First-principles data

| crystal | space group | system | method | remark | result |
|---|---|---|---|---|---|
| β-Si3N4 | P63/m | interstitial O next to interstitial O, charge 0, C1 symmetry, local vibrational mode: the 2nd highest of 2 found about its light atoms, in a phonon gap | RPBE at r2SCAN's lattice | its lab check passed, but had no case like this; further local modes may be missing; may lie within the host's longitudinal optical band | harmonic frequency 767 cm-1 |
| diamond cubic Si | Fd-3m | Pt on Si's site next to interstitial C, charge +1, Cs symmetry, local vibrational mode: the highest of 2 | r²SCAN | - | harmonic frequency 1011 cm-1; harmonic mode frequency ω (64-site supercell, Brillouin zone sampled at one point) 1000 cm-1; vibrational frequency in the harmonic approximation with the defect's C labelled as ¹³C rather than ¹²C 977 cm-1 |
| bare AlN(10-10) | - | band of the C-H stretch of CH3 bonded to Al and Si (one mode per cell) at the reacting site after the step SiMe3(NMe2) → SiMe3* + NMe2*, lateral cell size 0.9 nm² | rev-vdW-DF2 | the product may have lower forms | harmonic vibrational frequency 2964 cm-1 |
| a-SiO2 surface at a coverage of 4.1 OH/nm² | - | band of the Si-O stretch of O bonded to Hf and Si (mixed with the symmetric Hf-O stretch of O bonded to Hf and Si; motion of the slab's own bonds; the higher in wavenumber of 2 such; one mode per cell) at the reacting site before the step O-H* + (O)2HfCl2* → (O)3HfCl* + HCl (earlier: HfCl4 binds at O-H and loses Cl as HCl, then the grafted group loses Cl as HCl to another O-H), lateral cell size 1.5 nm² | r2SCAN+rVV10 | such values missed their lab check in r2SCAN+rVV10; one small patch, and a learned potential made the glass | harmonic vibrational frequency 1122 cm-1; harmonic wavenumber ν̃ of the deuterated analogue (D instead of H) 1121 cm-1 |
| fluorinated wurtzite ZnO(10-10), with 11.9 F per nm² | - | band of the antisymmetric Zn-F stretch of F bonded to two Zn (mixed with the skeletal bend at Zn bonded to two F and two O; skeletal bend at Zn bonded to four F and O; the higher in wavenumber of 2 such; 8 modes per cell), 1.3 nm² cell | r2SCAN+rVV10 | such values missed their lab check in r2SCAN+rVV10 | intensity-weighted average harmonic wavenumber 418 cm-1 |
| (OH + H)/Ge(100)-(2×1) with one pair on every dimer and all pairs oriented alike along the row | - | band of the Si-O stretch of O bonded to Ge and Si (mixed with the Ge-O stretch of O bonded to Ge and Si; one mode per cell) at the reacting site after the step O-H* + SiMe3(NMe2) → O-SiMe3* + HNMe2, lateral cell size 1.3 nm² | r2SCAN+rVV10 | the product may have lower forms | harmonic vibrational frequency 902 cm-1; harmonic wavenumber ν̃ of the deuterated analogue (D instead of H) 901 cm-1 |
| hydroxylated monoclinic HfO2(001), with 7.6 bridging OH per nm² | - | band of the Hf-Cl stretch of Cl bonded to Hf (2 modes per cell) at the reacting site after the step O-H* + HfCl4 → O-HfCl3* + HCl, 1.1 nm² cell | r2SCAN+rVV10 | such values missed their lab check in r2SCAN+rVV10; the product may have lower forms | intensity-weighted average harmonic wavenumber 329 cm-1; harmonic wavenumber ν̃ of the deuterated analogue (D instead of H) 328 cm-1 |
| sapphire (aluminum(III) oxide) | - | (N_O–C_O) defect complex, charge +3, C1 symmetry, local vibrational mode: the 2nd highest of 2, shared by the defect's C and N | r²SCAN | its lab check passed, but had no case like this; may lie within the host's longitudinal optical band | harmonic frequency 916 cm-1; harmonic wavenumber after ¹⁴N → ¹⁵N isotopic substitution at the defect N atom 907 cm-1; vibrational frequency in the harmonic approximation with the defect's C labelled as ¹³C rather than ¹²C 904 cm-1; harmonic wavenumber after ¹⁶O → ¹⁸O isotopic substitution of one oxygen atom 1.47 Å from the defect's carbon 911 cm-1 |
| hydroxylated bixbyite In2O3(111), with 3.4 bridging OH per nm² | - | band of the Hf-O stretch of OH bonded to Hf and In (mixed with the In-O stretch of OH bonded to Hf and In; skeletal bend at In bonded to six O; one mode per cell) at the reacting site after the step O-H* + HfCl4 → O-HfCl3* + HCl, 1.8 nm² cell | r2SCAN+rVV10 | such values missed their lab check in r2SCAN+rVV10; the product may have lower forms | harmonic vibrational frequency 426 cm-1; harmonic wavenumber ν̃ of the deuterated analogue (D instead of H) 402 cm-1 |
| Ru(0001), with a full layer of H in fcc hollows | - | band of the in-plane vibration of H bonded to three Ru (the lower in wavenumber of 2 such; 26 modes per cell), lateral cell size 1.0 nm² | GGA-PBEsol | such values missed their lab check in r2SCAN+rVV10 | intensity-weighted average harmonic wavenumber 902 cm-1 |
| 4H-carborundum | - | (H_i–V_C) defect complex, 4H polytype, charge 0, Cs symmetry, local vibrational mode: the 2nd highest of 2 | HSE06 at r2SCAN's lattice | may lie within the host's longitudinal optical band | harmonic mode frequency ω (96-site supercell, Brillouin zone sampled at one point) 1005 cm-1 |